Calculated properties

Q: What does PW6B95-D3(BJ)//ωB97X-D3(BJ) give for the product adduct in the gas-phase ligand-exchange reaction of IrF₆ with AlCl₃ to give IrClF₅ and AlCl₂F (S = 3/2) (remark: not checked against measurements; strong spin-orbit coupling is left out)?
A: The enthalpy at 298 K relative to the separated reactants is -192.6 kJ/mol.

Q: What does ωB97M-V/C-PCM//B3LYP-D4 give for the aqueous cleavage of the Si-C bond of Si(OH)3-CH2SiH3 (a cluster model of SiC or SiCO) by acid hydrolysis with H3O⁺ (3 further explicit waters, etchant at 1 mol/L, dissociative path) (remark: this method missed its lab check; no saddle was found, so a constrained structure stands in for it; probably too high, as the hydronium must stay beside the bond)?
A: The Gibbs energy of the fourth transition state relative to the separated reactants (Si-O forms, 25 °C) is 119.6 kJ/mol.

Task: estimate the harmonic transition-state theory on optB88-vdW//rev-vdW-DF2 result for the reaction CH2CCHCCH* → CH2CCH* + CHC* on Al-terminated RuAl(100) (remark: the same calculation in rev-vdW-DF2 missed its lab check on barriers).
Answer: log10 of the forward rate constant in s⁻¹ (200 °C) 1.6, log10 of the forward rate constant in s⁻¹ (300 °C) 3.7, log10 of the forward rate constant in s⁻¹ (400 °C) 5.2, log10 of the backward rate constant in s⁻¹ (300 °C, per site at unit coverages) 6.4 and log10 of the reaction probability per collision from the gas (300 °C) 0.0

Q: What does rev-vdW-DF2//r²SCAN+rVV10 give for tungsten (110) surface, bare before adsorption, with 10.6 × 10¹⁴ F atoms/cm² adsorbed (0.85 nm² surface cell) (remark: r2SCAN+rVV10 missed its lab check on level shifts)?
A: The work function is 5.70 eV and the change in work function from the unmodified surface is 0.70 eV.

Task: estimate the RPBE//rev-vdW-DF2 result for the surface reaction Ir(CH$_2$CHCHCH$_2$)(ads) + O(ads) → Ir(CH$_2$CHCCH$_2$)(ads) + OH(ads) on Ir(211) (remark: this method puts whole depositions too far uphill).
Answer: reaction energy (each species adsorbed separately) 0.55 eV

Task: estimate the r²SCAN+rVV10 on rescaled r²SCAN geometries result for diffusion of interstitial O in Ti$_2$N (dititanium nitride) in P4$_2$/mnm, No. 136 (remark: not checked against measurements).
Answer: migration barrier for diffusion in three dimensions (without zero-point energy) 3.08 eV and migration barrier for diffusion in three dimensions (with zero-point energy from r2SCAN) 3.07 eV

Task: estimate the DD-PBE0 on r²SCAN+rVV10 geometries result for rutile TiO2 with 1 Al for Ti and 1 Ta for Ti in 8 formula units (lowest arrangement found, (110) film clamped to the lattice of SnO2, space group Cm) (remark: not checked against measurements; functionals give different space groups; for one orientation of the dopants).
Answer: computed band gap 3.5 eV

Q: What does r²SCAN+rVV10 give for the reaction Cl* + H* → HCl(g) (recombinative desorption) at two bonded surface atoms (Al-Cl and N-H) on otherwise adsorbate-free AlN(10-10) surface (1.23 nm² surface cell) (remark: this method missed its lab check on barriers; no saddle was found)?
A: The activation barrier is 3.51 eV.

Q: What does ωB97M(2)//PBE0-D3(BJ) give for the gas-phase reaction TiCl3(Me-amd) → TiCl2(Me-amd) + Cl (Me-amd: N,N'-dimethylacetamidinato)?
A: The bond dissociation enthalpy at 298 K is 332.4 kJ/mol.

Task: estimate the HSE06 on r²SCAN+rVV10 geometries result for Ce-doped tetragonal ZrO$_2$ (P42/nmc) with 6.25% of the cation sites substituted (polar-phase (111) in-plane lattice, ε$_∥$ = -1%, this phase in its lowest-energy epitaxial orientation, single quasirandom Zr$_{30}$Ce$_2$O$_{64}$ supercell) (remark: the same calculation in r2SCAN+rVV10 missed its lab check).
Answer: energy relative to the polar Pca21 film 18.9 meV per formula unit

Task: estimate the hybrid DFT (HSE06) result for interstitial H near the interface of Al2O3 on GaN(0001) (2.0 Å into the amorphous Al2O3 from interface 2, the N face, (000-1), of GaN against Al2O3, bonded to 1 O at charge +1, bonded to 2 Al at charge -1) (remark: one site in one model; its depth differs with its charge; this method missed its lab check).
Answer: effective correlation energy U (charge 0) -3.14 eV

Task: estimate the DFT (r2SCAN) result for the Y$_{\mathrm{i}}$ defect in diamond cubic silicon in Fd-3m, No. 227 (total magnetization (μB): 1 for q = +2, 2 for q = +1) (remark: the spin is unsure; such barriers missed their lab check, and real ones can be far lower).
Answer: Marcus capture barrier (electron capture at charge +2) 0.72 eV and Marcus capture barrier (hole capture at charge +1) 0.33 eV

Task: estimate the r²SCAN+rVV10 result for the reaction Si-CH3 + H2S → Si-SH + CH4 of one molecule with one Si-CH3 bond in OSG network (SiCOH) of composition Si$_{27}$C$_{18}$O$_{45}$H$_{54}$ with 1.5 silicon atoms per CH3 group (at one 1.84 Å bond picked for a low product, with the attacked Si bonded to 3 O and 1 C, and the leaving C to 3 H and 1 Si at angles of 110°, 111° and 111° to the bond, with the molecule beside it, before it reacts) (remark: the glass is a bond-switching model).
Answer: Bader charge of the attacked Si 3.16 e, Bader charge of the leaving C -0.77 e, Bader charge of the molecule's S 0.04 e and Bader charge of the transferred H -0.04 e

Task: estimate the a collision-limit estimate on CCSD(T)//PBE0-D3(BJ) result for the gas-phase reaction AlCl3(SMe2) → AlCl3 + Me2S (remark: not checked against measurements).
Answer: log10 of an upper bound on the high-pressure rate constant in s⁻¹ (200 °C) 4.9, log10 of an upper bound on the high-pressure rate constant in s⁻¹ (300 °C) 7.2 and log10 of an upper bound on the high-pressure rate constant in s⁻¹ (400 °C) 8.8

Task: estimate the PBE0-D3(BJ)/SMD//B3LYP-D4 result for Ge–Si bond oxidation by peracetic acid in water (GeF$_3$–SiH$_3$ cluster model of SiGe) (3 additional explicit water molecules, 1 M etchant, stepwise oxidation) (remark: this method missed its lab check).
Answer: Gibbs energy of the reactant complex relative to the separated reactants (25 °C) 22.5 kJ/mol, Gibbs energy of the first transition state relative to the separated reactants (Si-O forms, Ge-Si breaks and H transfer, 25 °C) 34.1 kJ/mol, Gibbs energy of the intermediate relative to the separated reactants (with the bond broken and nothing in its place, 25 °C) -42.0 kJ/mol, Gibbs energy of the second transition state relative to the separated reactants (2 Ge-O bonds form, O-O breaks and 2 H transfers, 25 °C) 11.7 kJ/mol and Gibbs energy of the product complex relative to the separated reactants (25 °C) -432.7 kJ/mol

Q: What does DFT (r2SCAN) give for Te-doped Pbcn Hf$_{0.5}$Zr$_{0.5}$O$_2$ (6.25 cat.% Te) (fully relaxed Hf$_{15}$Zr$_{15}$Te$_2$O$_{64}$ supercell, one special quasi-random structure) (remark: not checked against measurements)?
A: The shortest edge of the pseudocubic cell is 4.977 Å, the middle edge of the pseudocubic cell is 5.242 Å and the longest edge of the pseudocubic cell is 5.727 Å.

Q: What does DFT (r2SCAN) give for V$_{\mathrm{O}}$-V$_{\mathrm{Be}}$ in α-beryllium oxide (charge state -2) (remark: such values missed their lab check)?
A: The initial-state O 1s binding-energy shift from the perfect crystal (mean over 3 atoms 2.2 Å from the defect's centre) is -2.82 eV.

Q: What does HSE06 on r²SCAN geometries give for an O atom (bonded to 2 In and 1 Ga; to 2 In, 1 Ga and 1 Zn without the defect; 2.64 Å from the defect) at an O vacancy holding one H (charge -1; as H on metal; the missing O was bonded to 1 In, 1 Ga and 1 Zn; nearest metals Zn at 1.6 Å, In at 2.0 Å, Ga at 2.5 Å, Zn at 3.1 Å and Zn at 3.5 Å) in a-InGaZnO$_4$ model prepared by cooling at 270 K/ps (remark: such values missed their lab check; a learned potential made the glass; it may ionize in a larger cell; metals trap two of the electrons, and in HSE06 such forms are almost never as stable as charge +1; includes a lasting rearrangement of the glass)?
A: The quadrupole coupling C_Q of ¹⁷O is -2.86 MHz.

Q: What does DFT (PBEsol) give for Al on Si's site in α-MoSi2 in I4/mmm (remark: not checked against measurements)?
A: The lowest principal value of the elastic dipole (positive if it expands the crystal) is 0.7 eV, the middle principal value of the elastic dipole (positive if it expands the crystal) is 0.7 eV and the highest principal value of the elastic dipole (positive if it expands the crystal) is 7.3 eV.

Q: What does a collision-limit estimate on r²SCAN-D4//PBE0-D3(BJ) give for the gas-phase reaction V(O)Et3 → V(O)Et2 + Et (remark: not checked against measurements)?
A: The log10 of an upper bound on the high-pressure rate constant in s⁻¹ (200 °C) is -3.5, the log10 of an upper bound on the high-pressure rate constant in s⁻¹ (300 °C) is 0.4 and the log10 of an upper bound on the high-pressure rate constant in s⁻¹ (400 °C) is 3.1.

Task: estimate the ωB97M-V//ωB97X-D3(BJ) result for the gas-phase dissociative ionization e⁻ + AsHF2 → AsF2 + H⁺ + 2 e⁻ (remark: not checked against measurements).
Answer: thermochemical threshold energy at 0 K 16.27 eV

Task: estimate the ωB97X-D3(BJ) result for gaseous ZnMe(SH) (name: methyl(sulfanyl)zinc).
Answer: Zn-C distance 1.934 Å, Zn-S distance 2.171 Å and C-Zn-S angle 179 degrees

Q: What does DFT (r2SCAN) give for the B$_{\mathrm{i}}$ defect in B-tantala (remark: a lower state may be missing)?
A: The unpaired electrons (charge +3) is 0.0 and the unpaired electrons (charge +2) is 1.

Q: What does transition-state theory with Eckart tunneling on ωB97M-V//ωB97X-D3(BJ) give for the exchange reaction SiF₄(g) + AlCl₃(g) → SiClF₃(g) + AlCl₂F(g) (remark: not checked against measurements)?
A: The log10 of the reaction probability per collision (100 °C, high-pressure limit) is -8.0, the log10 of the reaction probability per collision (200 °C, high-pressure limit) is -7.3, the log10 of the reaction probability per collision (300 °C, high-pressure limit) is -6.9 and the log10 of the reaction probability per collision (400 °C, high-pressure limit) is -6.6.

Q: What does hybrid DFT (HSE06) give for diffusion of interstitial Pt in 4H-silicon carbide (path: the lowest for long-range travel within one plane, charge +2) (remark: a rival form or path lies close; not checked against measurements)?
A: The lowest principal value of the saddle's elastic dipole less the ground state's orientation average (positive if it expands the crystal) is -12.1 eV, the middle principal value of the saddle's elastic dipole less the ground state's orientation average (positive if it expands the crystal) is 3.0 eV and the highest principal value of the saddle's elastic dipole less the ground state's orientation average (positive if it expands the crystal) is 8.0 eV.

Q: What does rev-vdW-DF2 give for an antiparallel bilayer of ZrSe2 in AbC CbA stacking (at -2% biaxial strain, sites lettered from the bottom, anions in capitals) (remark: not checked against measurements; rough, as the gap is nearly or fully closed; sensitive to the choice of valence shells)?
A: The energy relative to AbC AcB stacking is 69.04 meV per unit cell and the interlayer spacing between the facing atomic planes is 3.544 Å.

Task: estimate the ωB97X-D3(BJ) result for the insertion reaction MoOCl$_4$ + SiF$_2$ → MoO(SiClF$_2$)Cl$_3$ in the gas phase.
Answer: reaction entropy at 298 K and 1 bar -165.2 J/(mol K) and zero-point contribution to the reaction enthalpy 8.0 kJ/mol

Q: What does CCSD(T)//ωB97X-D3(BJ) give for the gas-phase ion-pair formation e⁻ + SiMeI → SiI⁺ + CH3⁻ + e⁻ (remark: not checked against measurements)?
A: The thermochemical threshold energy at 0 K is 10.12 eV.

Q: What does B2GP-PLYP-D3(BJ)//ωB97X-D3(BJ) give for the gas-phase EI fragmentation MoFCl$_3$ + e⁻ → [MoFCl$_2$]⁺ + Cl + 2e⁻ (remark: not checked against measurements)?
A: The thermochemical threshold energy at 0 K is 12.43 eV.

Task: estimate the r²SCAN+rVV10 result for Sc-doped wurtzite AlN with Sc on 33.3% of cation sites, filling adjacent (0001) planes one after another (fully relaxed Al$_{32}$Sc$_{16}$N$_{48}$ supercell).
Answer: volume per cation site 23.23 Å³, c/a ratio 1.591 and mean internal parameter u 0.3840

Q: What does DD-r²SCAN give for F$_{\mathrm{O}}$-Al$_{\mathrm{Ti}}$ in anatase (titanium dioxide) (most stable geometry for each charge state) (remark: not checked against measurements)?
A: The relaxation volume (charge 0) is -2.7 Å³, the slope of the formation energy with tensile biaxial strain in the (001) plane (charge 0) is 24 meV/%, the slope of the formation energy with tensile strain under uniaxial stress along [100] (charge 0, minimum over orientations) is 5 meV/% and the slope of the formation energy with tensile strain under uniaxial stress along [100] (charge 0, maximum over orientations) is 14 meV/%.

Task: estimate the PBE0-D3(BJ)//ωB97X-D3(BJ) result for gaseous CoCp(OH2) (name: aqua(cyclopentadienyl)cobalt) (remark: not checked against measurements).
Answer: vertical ionization energy 5.92 eV, adiabatic ionization energy 5.78 eV, vertical electron affinity 0.27 eV, adiabatic electron affinity (the anion is rearranged) 1.27 eV and anion vertical detachment energy (the anion is rearranged) 1.32 eV